| Formula | Symmetry | Case | Method | Remark | Valence band maximum below the vacuum level [eV] |
|---|---|---|---|---|---|
| Fr1 Lu1 S2 | - | thin (11-20)-oriented layer, ca. 8 Å thick, in the ordered crystal's own setting, outermost Fr sites occupied by Rb | r2SCAN meta-GGA | - | 4.56 |
| orthorhombic Ba1 Br3 Rb1 | Pmmn, no. 59 | (100) face, 12.2 Å thin film | PBEsol+D3(BJ) | - | 4.96 |
| gamma-H4NBr | P4/nmm | sheet, 1 layer | mBEEF | - | 7.62 |
| monoclinic ordered PbSe0.75Te0.25 | P2_1/m, no. 11 | (001) face, 10.1 Å thin film | DFT (PBEsol) | - | 4.68 |
| orthorhombic As2 Cd1 Sr2 | Cmc2_1, no. 36 | (100) face, 4.4 Å thin film | r2SCAN meta-GGA | - | 3.22 |
| monoclinic Ge1 Hg1 Se1 | P2_1/m, no. 11 | (010) face, 5.9 Å thin film | HISS+SOC | - | 5.00 |
| rhombohedral ordered Cd0.5Zn0.5S0.75Se0.25 | R3m, no. 160 | (11-20) face, 10.0 Å thin film | HSE06 hybrid DFT | - | 6.46 |
| tetragonal Cl1 Hg1 Tl1 | P4/nmm, no. 129 | (100) face, 10.9 Å thin film | WC | - | 4.89 |
| tetragonal Ba1 N2 Zr1 | P4/nmm, no. 129 | (100) face, 10.3 Å thin film | r2SCAN meta-GGA | - | 2.80 |
| CdHg3S2Te2 | R3m | (11-20) surface, 8.7 Å film | DFT-LDA | - | 5.43 |
| rhombohedral H1 Nb1 S2 | R3m, no. 160 | nanosheet, number of layers: 4 | r2SCAN+D3(BJ) | doubtful | 6.32 |
| monoclinic Pt1 Se6 Sn2 | C2/m, no. 12 | nanosheet, number of layers: 2 | optPBE-vdW | - | 5.81 |
| trigonal I1 La1 Tl1 | P-3m1, no. 164 | nanosheet, 1 monolayer | HSE06+D3 | - | 4.19 |
| BeAg2SnSe4 | I-4 | (100) surface, 8.8 Å film | DFT (PBEsol) | - | 4.84 |
| GeBiSbTe4 | Pm | sheet, 1 layer | HSE06 hybrid DFT | doubtful | 5.47 |
| trigonal Bi2 Ge2 S5 | P-3m1, no. 164 | nanosheet, 1 monolayer | TPSS | - | 5.83 |
| trigonal ordered In0.5Al0.5Sb0.5As0.5 | P3m1, no. 156 | (11-20) face, 17.3 Å thin film | HSE06 hybrid DFT | - | 5.20 |
| tetragonal Mg1 N4 W1 Zn2 | I-42m, no. 121 | (100) face, 9.4 Å thin film | DFT (PBEsol) | - | 5.81 |
| Ba4PI5 | C2/m | (100) surface, 10.1 Å film | MGGAC | - | 5.02 |
| tetragonal calcium tungsten oxide | I4_1/a, no. 88 | (101) face, 9.5 Å thin film | WC | - | 6.05 |
| trigonal Al1 Ba1 Ir1 O6 | P312, no. 149 | (11-20) face, 5.1 Å thin film | r2SCAN meta-GGA | - | 6.19 |
| orthorhombic Bi1 Ca1 Li1 | Pnma, no. 62 | (100) face, 11.5 Å thin film | DFT-LDA | doubtful: the cell's symmetry or starting geometry may have kept it from a lower structure | 3.56 |
| orthorhombic ordered ZrS0.5Se1.5 | Pmn2_1, no. 31 | nanosheet, 1 monolayer | rVV10 | - | 5.84 |
| CdZnGe2O6 | C2/c | (001) surface, 10.6 Å film | r2SCAN meta-GGA | - | 7.09 |
| trigonal Ca2 Cd1 I6 | P-31m, no. 162 | nanosheet, number of layers: 2 | r2SCAN+rVV10 | - | 6.96 |
| calcium peroxide | - | thin (001)-oriented layer, ≈14 Å thick, Ca → Sr substitution at the outermost Ca sites | DFT-LDA | - | 3.16 |
| orthorhombic ordered AlP0.6Sb0.4 | Imm2, no. 44 | (100) face, 8.1 Å thin film | r2SCAN meta-GGA | - | 5.60 |
| cubic Ag1 Mg1 P1 | F-43m, no. 216 | (110) face, 8.6 Å thin film | HSE06 hybrid DFT | - | 4.39 |
| rhombohedral ordered PbS0.5Te0.5 | R3m, no. 160 | (11-20) face, 12.8 Å thin film | MS0 | - | 4.74 |
| orthorhombic strontium arsenide | Immm, no. 71 | (010) face, 6.0 Å thin film | HSE06 hybrid DFT | - | 3.24 |
| BaCu2S2 | Pnma | (001) surface, 5.1 Å film | r2SCAN+D4 | - | 3.79 |
| Ag1 P2 S6 V1 | - | nanosheet | TASK | not the ground state | 6.14 |